Computed values

bare ruthenium(0001), reaction Ru(tmm)(CO)3 → Ru(tmm)(CO)2* + CO* (Ru(tmm)(CO)3 = tricarbonyl(trimethylenemethane)ruthenium) at a full inhibitor layer of imidazole (bound by imidazole → C3H3N2* + ½ H2; 4.4 per nm²), simulation cell cross-section 1.57 nm² by r²SCAN+rVV10 (remark: not checked against measurements; a spectator ligand has slipped on or left its metal; the inhibitors move aside, over an unknown barrier) -> transition-state energy (relative to the separated reactants) 1.90 eV, activation barrier (from the adsorbed state) 2.54 eV, shift of the transition-state energy by the inhibitor (inhibited less uninhibited surface, each at its best site) 5.84 eV
W(110), with half a layer of O in threefold hollows (2×1), reaction Hf(NMe2)4 → C8H23HfN4* + H* (by C-H scission, on the surface's metal atoms; Hf(NMe2)4 = tetrakis(dimethylamido)hafnium) at a full inhibitor layer of butanethiol (bound by BuSH → C4H9S* + ½ H2; 5.3 per nm²), 1.70 nm² cell by r²SCAN+rVV10 (remark: not checked against measurements; from a constrained structure, not a true saddle) -> transition-state energy (relative to the separated reactants) 3.16 eV, activation barrier (from the adsorbed state) 3.81 eV, shift of the transition-state energy by the inhibitor (inhibited less uninhibited surface, each at its best site) 5.56 eV
TiN(100) (clean surface), reaction Ru(chd)(CO)3 → C9H7O3Ru* + H* (by C-H scission, on the surface's metal atoms; Ru(chd)(CO)3 = tricarbonyl(1,3-cyclohexadiene)ruthenium) at a full inhibitor layer of ethanol (bound by EtOH → C2H5O* + ½ H2; 6.7 per nm²), simulation cell cross-section 1.78 nm² by optB88-vdW//r²SCAN+rVV10 (remark: not checked against measurements; from a constrained structure, not a true saddle) -> transition-state energy (relative to the separated reactants) 3.12 eV, shift of the transition-state energy by the inhibitor (inhibited less uninhibited surface, each at its best site) 3.28 eV
amorphous HfO2 with 6.7 OH per nm², reaction HfCl4 → HfCl3* + Cl* at a full inhibitor layer of FC6H4NH2 (bound by FC6H4NH2 + OH* → C6H5NF* + H2O; 3.3 per nm²), 1.19 nm² cell by rev-vdW-DF2//r²SCAN+rVV10 (remark: not checked against measurements; one patch of a glass that a learned potential made; the top may be a constrained point on the way into the layer; the top of the way in, as none of the reaction's own was located) -> transition-state energy (relative to the separated reactants) 0.42 eV, shift of the transition-state energy by the inhibitor (inhibited less uninhibited surface, each at its best site) 2.18 eV
a-SiO2 with a surface OH coverage of 4.1 per nm², reaction O-H* + Ir(MeCp)(chd) → O-Ir(chd)* + MeCpH (Ir(MeCp)(chd) = (1,3-cyclohexadiene)(methylcyclopentadienyl)iridium) at a full inhibitor layer of (dimethylamino)trimethylsilane (bound by SiMe3(NMe2) + H* → SiC3H9* + C2H7N; 2.8 per nm²), less one molecule per cell,, simulation cell cross-section 1.45 nm² by r²SCAN+rVV10 (remark: not checked against measurements; one patch of a glass that a learned potential made; the slab has a lower form) -> transition-state energy (relative to the separated reactants) 1.27 eV, activation barrier (from the adsorbed state) 1.98 eV, shift of the transition-state energy by the inhibitor (inhibited less uninhibited surface, each at its best site) 0.54 eV, reaction energy (from the separated reactants to the adsorbed products) 0.61 eV, reaction energy (from the separated reactants to the separated products) 1.32 eV
bare Cu(111), reaction HfCpCl3 → Hf(C5H5)Cl2* + Cl* (HfCpCl3 = trichloro(cyclopentadienyl)hafnium) at a full inhibitor layer of acetic acid (bound by AcOH → C2H3O2* + ½ H2; 6.7 per nm²), 1.48 nm² cell by optB88-vdW//r²SCAN+rVV10 (remark: not checked against measurements; an unconfirmed saddle; the inhibitors move aside, over an unknown barrier) -> transition-state energy (relative to the separated reactants) 0.36 eV, activation barrier (from the adsorbed state) 0.91 eV, shift of the transition-state energy by the inhibitor (inhibited less uninhibited surface, each at its best site) 1.00 eV